[transition-state theory on r²SCAN+rVV10] bare (100) face of TiN, reaction MoO2Cl2 → MoO2Cl* + Cl* at a full inhibitor layer of benzaldehyde (bound by benzaldehyde → benzaldehyde*; 2.2 per nm²), lateral cell area 1.78 nm², under 10 Pa of gas (remark: not checked against measurements; from a constrained structure, not a true saddle; the inhibitors move aside, over an unknown barrier; with estimated vibrations): decadic logarithm of the reaction probability per incident molecule at 400 °C = 0.0